DFT results

r2SCAN run on RhAl (rhodium aluminide) [Pm-3m, no. 221], freestanding 1.05 nm (110) film, 5 layers of atoms, upper face decorated with ordered oxygen adatoms (8 nm⁻²), J ∥ [1-10], T = 300 K (remark: not checked against measurements) finished: ballistic conductance per unit width at E − E_F = -0.2 eV = 4.20 G₀/nm, ballistic conductance per unit width at E − E_F = -0.1 eV = 4.25 G₀/nm, ballistic conductance per unit width at E − E_F = +0.1 eV = 4.25 G₀/nm, ballistic conductance per unit width at E − E_F = +0.2 eV = 4.57 G₀/nm
RPBE on rescaled r2SCAN geometries run on W (tungsten) [Im-3m, no. 229], freestanding 1.12 nm (110) film, 5-layer slab at 300 K, current in the [1-1-1] direction (remark: not checked against measurements) finished: ballistic conductance per unit width at E − E_F = -0.2 eV = 15.6 G₀/nm, ballistic conductance per unit width at E − E_F = -0.1 eV = 15.7 G₀/nm, ballistic conductance per unit width at E − E_F = +0.1 eV = 18.4 G₀/nm, ballistic conductance per unit width at E − E_F = +0.2 eV = 19.7 G₀/nm
PBEsol on rescaled r2SCAN geometries run on Al [Fm-3m], free-standing 1.15 nm thick (111) film, 5 atomic layers, with 7.3 H atoms/nm² adsorbed in an ordered layer on the top face, 300 K, current along [1-21] (remark: not checked against measurements) finished: ballistic conductance normalised to width = 15.7 G₀/nm, area-normalized ballistic conductance = 1.05 ×10¹⁵ S/m², ballistic conductance per unit area relative to bulk = 0.700, fraction of bulk conductivity at the same constant scattering time = 0.453, ballistic conductance relative to the clean film along the same crystal direction = 0.742
RPBE on rescaled r2SCAN geometries run on NiSi [Pnma], free-standing 0.67 nm thick (010) film, 4 atomic layers, with 3.5 N atoms/nm² adsorbed in an ordered layer on the top face, 300 K, current along [100] (remark: not checked against measurements) finished: ballistic conductance per unit width at E − E_F = -0.2 eV = 3.55 G₀/nm, ballistic conductance per unit width at E − E_F = -0.1 eV = 3.35 G₀/nm, ballistic conductance per unit width at E − E_F = +0.1 eV = 3.72 G₀/nm, ballistic conductance per unit width at E − E_F = +0.2 eV = 3.30 G₀/nm
PBEsol + non-self-consistent spin-orbit coupling on rescaled r2SCAN geometries run on Ir (iridium) [Fm-3m, no. 225], freestanding 0.77 nm (100) film, 4 layers of atoms, upper face decorated with ordered hydrogen adatoms (6.7 nm⁻²), J ∥ [011], T = 300 K (remark: not checked against measurements) finished: ballistic conductance normalised to width = 14.9 G₀/nm, area-normalized ballistic conductance = 1.50 ×10¹⁵ S/m², ballistic conductance per unit area relative to bulk = 0.774, fraction of bulk conductivity at the same constant scattering time = 0.455, ballistic conductance relative to the clean film along the same crystal direction = 0.804
RPBE on rescaled r2SCAN geometries run on MoP (molybdenum phosphide) [P-6m2, no. 187], freestanding 0.8 nm (0001) film, thickness 5 atomic layers, two P-terminated surfaces, T = 300 K, I ∥ [11-20] (remark: not checked against measurements) finished: ballistic conductance normalised to width = 8.21 G₀/nm, area-normalized ballistic conductance = 0.795 ×10¹⁵ S/m², ballistic conductance per unit area relative to bulk = 1.32, fraction of bulk conductivity at the same constant scattering time = 0.586
RPBE on rescaled r2SCAN geometries run on NiSi2 (nickel disilicide) [Fm-3m, no. 225], freestanding 0.62 nm (111) film, conduction along [1-21] at 300 K, slab of 6 atomic layers cleaved to leave Si 0.78 Å above the underlying Ni plane on each face, ordered array of 8 Cl adatoms per nm² on the upper face (remark: not checked against measurements) finished: ballistic conductance normalised to width = 5.43 G₀/nm, area-normalized ballistic conductance = 0.665 ×10¹⁵ S/m², ballistic conductance per unit area relative to bulk = 1.07, fraction of bulk conductivity at the same constant scattering time = 0.985
RPBE on rescaled r2SCAN geometries run on TiSi2 (titanium disilicide) [Fddd, no. 70], freestanding 1.07 nm (001) film, a shortest and c longest, 5 atomic planes, 5.1 ordered N adatoms per nm² on the top side, I ∥ [1-10] at 300 K (remark: not checked against measurements) finished: ballistic conductance per unit width at E − E_F = -0.2 eV = 5.74 G₀/nm, ballistic conductance per unit width at E − E_F = -0.1 eV = 4.90 G₀/nm, ballistic conductance per unit width at E − E_F = +0.1 eV = 5.59 G₀/nm, ballistic conductance per unit width at E − E_F = +0.2 eV = 6.18 G₀/nm
PBEsol on rescaled r2SCAN geometries run on TaN (tantalum nitride) [P-6m2, no. 187], freestanding 0.43 nm (0001) film, thickness 3 atomic layers, two Ta-terminated surfaces, T = 300 K, I ∥ [11-20] (remark: not checked against measurements; functionals differ widely on its moments) finished: ballistic conductance per unit width at E − E_F = -0.2 eV = 10.6 G₀/nm, ballistic conductance per unit width at E − E_F = -0.1 eV = 9.83 G₀/nm, ballistic conductance per unit width at E − E_F = +0.1 eV = 6.66 G₀/nm, ballistic conductance per unit width at E − E_F = +0.2 eV = 3.95 G₀/nm
RPBE on rescaled r2SCAN geometries run on RuAl [Pm-3m], free-standing 0.63 nm thick (110) film, 3 atomic layers, with 7.9 Cl atoms/nm² adsorbed in an ordered layer on the top face, 300 K, current along [001] (remark: not checked against measurements; functionals differ widely on its moments; the adsorbed atoms are so close that they probably repel and overlap) finished: ballistic conductance normalised to width = 7.38 G₀/nm, area-normalized ballistic conductance = 0.893 ×10¹⁵ S/m², ballistic conductance per unit area relative to bulk = 0.719, fraction of bulk conductivity at the same constant scattering time = 0.544, ballistic conductance relative to the clean film along the same crystal direction = 0.885
PBEsol + non-self-consistent spin-orbit coupling on rescaled r2SCAN geometries run on IrAl [Pm-3m, no. 221], freestanding 0.64 nm (110) film, 3 layers of atoms, upper face decorated with ordered hydrogen adatoms (7.9 nm⁻²), J ∥ [1-10], T = 300 K (remark: not checked against measurements) finished: ballistic conductance normalised to width = 4.22 G₀/nm, area-normalized ballistic conductance = 0.516 ×10¹⁵ S/m², ballistic conductance per unit area relative to bulk = 1.68, fraction of bulk conductivity at the same constant scattering time = 1.21, ballistic conductance relative to the clean film along the same crystal direction = 0.825
r2SCAN run on Cu (copper) [Fm-3m, no. 225], freestanding 1.79 nm (100) film, 10-layer slab at 300 K, current in the [011] direction (remark: not checked against measurements) finished: ballistic conductance per unit width at E − E_F = -0.2 eV = 25.5 G₀/nm, ballistic conductance per unit width at E − E_F = -0.1 eV = 26.1 G₀/nm, ballistic conductance per unit width at E − E_F = +0.1 eV = 27.4 G₀/nm, ballistic conductance per unit width at E − E_F = +0.2 eV = 27.7 G₀/nm
PBEsol on rescaled r2SCAN geometries run on Ta (tantalum) [Im-3m, no. 229], freestanding 0.7 nm (110) film, 3 layers of atoms, upper face decorated with ordered oxygen adatoms (6.5 nm⁻²), J ∥ [001], T = 300 K (remark: not checked against measurements) finished: ballistic conductance per unit width at E − E_F = -0.2 eV = 9.65 G₀/nm, ballistic conductance per unit width at E − E_F = -0.1 eV = 9.72 G₀/nm, ballistic conductance per unit width at E − E_F = +0.1 eV = 9.98 G₀/nm, ballistic conductance per unit width at E − E_F = +0.2 eV = 9.99 G₀/nm
r2SCAN run on CuAl2 (copper dialuminide) [I4/mcm, no. 140], freestanding 1.12 nm (101) film, [1-1-1] transport at 300 K, 18 atomic layers, two Al-terminated surfaces with an as-cut outer Al–Cu interlayer distance of 0.34 Å (remark: not checked against measurements; partly reconstructed from the ideal cut) finished: ballistic conductance per unit width at E − E_F = -0.2 eV = 8.49 G₀/nm, ballistic conductance per unit width at E − E_F = -0.1 eV = 7.94 G₀/nm, ballistic conductance per unit width at E − E_F = +0.1 eV = 8.46 G₀/nm, ballistic conductance per unit width at E − E_F = +0.2 eV = 9.07 G₀/nm
PBEsol + non-self-consistent spin-orbit coupling on rescaled r2SCAN geometries run on Os (osmium) [P63/mmc, no. 194], freestanding 1.08 nm (0001) film, 5-layer slab at 300 K, current in the [1-100] direction (remark: not checked against measurements) finished: ballistic conductance per unit width at E − E_F = -0.2 eV = 18.8 G₀/nm, ballistic conductance per unit width at E − E_F = -0.1 eV = 19.6 G₀/nm, ballistic conductance per unit width at E − E_F = +0.1 eV = 21.6 G₀/nm, ballistic conductance per unit width at E − E_F = +0.2 eV = 21.3 G₀/nm
r2SCAN run on PtSi (platinum silicide) [Pnma, no. 62], freestanding 0.9 nm (010) film, 5-layer slab at 300 K, current in the [100] direction (remark: not checked against measurements) finished: ballistic conductance per unit width at E − E_F = -0.2 eV = 5.00 G₀/nm, ballistic conductance per unit width at E − E_F = -0.1 eV = 4.91 G₀/nm, ballistic conductance per unit width at E − E_F = +0.1 eV = 4.41 G₀/nm, ballistic conductance per unit width at E − E_F = +0.2 eV = 4.73 G₀/nm
RPBE on rescaled r2SCAN geometries run on Mo (molybdenum) [Im-3m, no. 229], freestanding 1.1 nm (100) film, 7 layers of atoms, upper face decorated with ordered chlorine adatoms (10.1 nm⁻²), J ∥ [011], T = 300 K (remark: not checked against measurements; the adsorbed atoms are so close that they probably repel and overlap) finished: ballistic conductance normalised to width = 11.7 G₀/nm, area-normalized ballistic conductance = 0.820 ×10¹⁵ S/m², ballistic conductance per unit area relative to bulk = 0.702, fraction of bulk conductivity at the same constant scattering time = 0.334
RPBE on rescaled r2SCAN geometries run on Nb (niobium) [Im-3m, no. 229], freestanding 1.88 nm (110) film, 8-layer slab at 300 K, current in the [1-1-1] direction (remark: not checked against measurements) finished: ballistic conductance per unit width at E − E_F = -0.2 eV = 36.2 G₀/nm, ballistic conductance per unit width at E − E_F = -0.1 eV = 34.0 G₀/nm, ballistic conductance per unit width at E − E_F = +0.1 eV = 32.7 G₀/nm, ballistic conductance per unit width at E − E_F = +0.2 eV = 30.8 G₀/nm
PBEsol + non-self-consistent spin-orbit coupling on rescaled r2SCAN geometries run on MoSi2 [I4/mmm], free-standing 1.78 nm thick (101) film, 18 atomic layers, both faces Si-terminated and cut 0.99 Å above the next Mo layer, 300 K, current along [1-1-1] (remark: not checked against measurements) finished: ballistic conductance normalised to width = 7.00 G₀/nm, area-normalized ballistic conductance = 0.306 ×10¹⁵ S/m², ballistic conductance per unit area relative to bulk = 1.97, fraction of bulk conductivity at the same constant scattering time = 1.09
PBEsol on rescaled r2SCAN geometries run on Al3Sc (scandium trialuminide) [Pm-3m, no. 221], freestanding 1.89 nm (111) film, 8 layers of atoms, upper face decorated with ordered oxygen adatoms (3.5 nm⁻²), J ∥ [1-21], T = 300 K (remark: not checked against measurements) finished: ballistic conductance per unit width at E − E_F = -0.2 eV = 9.68 G₀/nm, ballistic conductance per unit width at E − E_F = -0.1 eV = 8.79 G₀/nm, ballistic conductance per unit width at E − E_F = +0.1 eV = 8.24 G₀/nm, ballistic conductance per unit width at E − E_F = +0.2 eV = 9.28 G₀/nm
RPBE on rescaled r2SCAN geometries run on NiAl (nickel monoaluminide) [Pm-3m, no. 221], freestanding 0.72 nm (100) film, conduction along [011] at 300 K, ordered array of 6.1 fluorine adatoms per nm² on the upper face of 5 atomic layers ending in aluminum on both sides (remark: not checked against measurements) finished: ballistic conductance normalised to width = 8.00 G₀/nm, area-normalized ballistic conductance = 0.850 ×10¹⁵ S/m², ballistic conductance per unit area relative to bulk = 0.853, fraction of bulk conductivity at the same constant scattering time = 0.860
PBEsol on rescaled r2SCAN geometries run on Au (gold) [Fm-3m, no. 225], freestanding 4.05 nm (111) film, 17-layer slab at 300 K, current in the [1-21] direction (remark: not checked against measurements) finished: ballistic conductance per unit width at E − E_F = -0.2 eV = 42.7 G₀/nm, ballistic conductance per unit width at E − E_F = -0.1 eV = 43.2 G₀/nm, ballistic conductance per unit width at E − E_F = +0.1 eV = 44.0 G₀/nm, ballistic conductance per unit width at E − E_F = +0.2 eV = 44.4 G₀/nm
RPBE on rescaled r2SCAN geometries run on VSi2 (vanadium disilicide) [P6222, no. 180], freestanding 0.35 nm (10-10) film, 5 atomic planes thick, silicon outermost on each side, initially 0.64 Å from the silicon plane beneath, conduction along [1-210] at 300 K (remark: not checked against measurements; functionals differ widely on its moments) finished: ballistic conductance per unit width at E − E_F = -0.2 eV = 3.29 G₀/nm, ballistic conductance per unit width at E − E_F = -0.1 eV = 3.20 G₀/nm, ballistic conductance per unit width at E − E_F = +0.1 eV = 2.60 G₀/nm, ballistic conductance per unit width at E − E_F = +0.2 eV = 3.03 G₀/nm
PBEsol + non-self-consistent spin-orbit coupling on rescaled r2SCAN geometries run on NbSi2 (niobium disilicide) [P6222, no. 180], freestanding 0.66 nm (0001) film, 3-layer slab at 300 K, current in the [11-20] direction (remark: not checked against measurements) finished: ballistic conductance normalised to width = 5.16 G₀/nm, area-normalized ballistic conductance = 0.610 ×10¹⁵ S/m², ballistic conductance per unit area relative to bulk = 1.69, fraction of bulk conductivity at the same constant scattering time = 1.44
PBEsol on rescaled r2SCAN geometries run on Rh (rhodium) [Fm-3m, no. 225], freestanding 1.14 nm (100) film, 6 layers of atoms, upper face decorated with ordered fluorine adatoms (6.9 nm⁻²), J ∥ [001], T = 300 K (remark: not checked against measurements) finished: ballistic conductance per unit width at E − E_F = -0.2 eV = 22.5 G₀/nm, ballistic conductance per unit width at E − E_F = -0.1 eV = 21.8 G₀/nm, ballistic conductance per unit width at E − E_F = +0.1 eV = 20.6 G₀/nm, ballistic conductance per unit width at E − E_F = +0.2 eV = 20.7 G₀/nm
PBEsol on rescaled r2SCAN geometries run on Ru [P63/mmc], free-standing 1.07 nm thick (0001) film, 5 atomic layers, with 7.9 N atoms/nm² adsorbed in an ordered layer on the top face, 300 K, current along [11-20] (remark: not checked against measurements) finished: ballistic conductance normalised to width = 17.3 G₀/nm, area-normalized ballistic conductance = 1.26 ×10¹⁵ S/m², ballistic conductance per unit area relative to bulk = 0.857, fraction of bulk conductivity at the same constant scattering time = 0.574, ballistic conductance relative to the clean film along the same crystal direction = 0.697
PBEsol + non-self-consistent spin-orbit coupling on rescaled r2SCAN geometries run on Ru2Si [Pnma, no. 62], freestanding 0.4 nm (010) film, 2-layer slab at 300 K, current in the [100] direction (remark: not checked against measurements; very sensitive to the Fermi level) finished: ballistic conductance per unit width at E − E_F = -0.2 eV = 4.24 G₀/nm, ballistic conductance per unit width at E − E_F = -0.1 eV = 3.09 G₀/nm, ballistic conductance per unit width at E − E_F = +0.1 eV = 3.96 G₀/nm, ballistic conductance per unit width at E − E_F = +0.2 eV = 5.06 G₀/nm
RPBE on rescaled r2SCAN geometries run on Ag (silver) [Fm-3m, no. 225], freestanding 0.62 nm (100) film, 3-layer slab at 300 K, current in the [001] direction (remark: not checked against measurements) finished: ballistic conductance per unit width at E − E_F = -0.2 eV = 6.23 G₀/nm, ballistic conductance per unit width at E − E_F = -0.1 eV = 6.71 G₀/nm, ballistic conductance per unit width at E − E_F = +0.1 eV = 7.24 G₀/nm, ballistic conductance per unit width at E − E_F = +0.2 eV = 7.50 G₀/nm
r2SCAN run on ZrN (zirconium nitride) [Fm-3m, no. 225], freestanding 1.19 nm (111) film, thickness 9 atomic layers, two Zr-terminated surfaces, T = 300 K, I ∥ [10-1] (remark: not checked against measurements; magnetic here, unlike the bulk, perhaps spuriously) finished: ballistic conductance normalised to width = 8.93 G₀/nm, area-normalized ballistic conductance = 0.581 ×10¹⁵ S/m², ballistic conductance per unit area relative to bulk = 0.515, fraction of bulk conductivity at the same constant scattering time = 0.213, G↑/(G↑ + G↓) in the ballistic limit (↑ = majority spin) = 36 %
r2SCAN run on WSi2 (tungsten disilicide) [I4/mmm, no. 139], freestanding 0.68 nm (110) film, 3-layer slab at 300 K, current in the [1-1-1] direction (remark: not checked against measurements) finished: ballistic conductance normalised to width = 7.09 G₀/nm, area-normalized ballistic conductance = 0.806 ×10¹⁵ S/m², ballistic conductance per unit area relative to bulk = 5.29, fraction of bulk conductivity at the same constant scattering time = 2.71
r2SCAN on rescaled PBEsol geometries run on Co [Fm-3m], free-standing 1 nm thick (111) film, 5 atomic layers, 300 K, current along [10-1] (remark: not checked against measurements; a lower magnetic state may have been missed) finished: ballistic conductance normalised to width = 15.4 G₀/nm, area-normalized ballistic conductance = 1.18 ×10¹⁵ S/m², ballistic conductance per unit area relative to bulk = 0.905, fraction of bulk conductivity at the same constant scattering time = 0.872, G↑/(G↑ + G↓) in the ballistic limit (↑ = majority spin) = 50 %
RPBE on rescaled r2SCAN geometries run on RhSi (rhodium silicide) [P213, no. 198], freestanding 0.54 nm (111) film, 8-atomic-layer slab, asymmetrically terminated, top ending in Rh and truncated 0.81 Å above the next Si layer, 300 K, J ∥ [1-21] (remark: not checked against measurements) finished: ballistic conductance normalised to width = 2.63 G₀/nm, area-normalized ballistic conductance = 0.372 ×10¹⁵ S/m², ballistic conductance per unit area relative to bulk = 3.56, fraction of bulk conductivity at the same constant scattering time = 2.28